Computed values

| formula | case | functional | substitution energy [eV] |
|---|---|---|---|
| chalcopyrite AgGaSe$_{2}$ | point defect Cd$_{\mathrm{Ga}}$, 1 in 10 | GGA-PBEsol | 0.8 |